DFT-r2SCAN gives tetragonal PbSr₄TeSe₄ [I4/m, No. 87] a total (electronic + ionic) dielectric constant of 22.1.